compound  symmetry  case  method  remark  result
hexagonal GaZr6Ge  P-6m2  -  vdW-DF-cx  doubtful  density of states within about 0.2 eV of the Fermi level 0.620 states/eV per atom
cubic Co3Cr  Pm-3m  -  DFT-PBEsol  -  density of states within about 0.2 eV of the Fermi level 1.457 states/eV per atom; mean Fermi velocity 2.060 10⁵ m/s
HfMoSi2C4  P3m1  +1% biaxial strain in the (0001) plane  r2SCAN+SOC  doubtful: the average over energy may be far from the value at the Fermi level itself, and can even change the other way  density of states within about 0.2 eV of the Fermi level 0.309 states/eV per atom
Ti2TaB6  P6/mmm  -  r2SCAN-L  -  density of states within about 0.2 eV of the Fermi level 0.227 states/eV per atom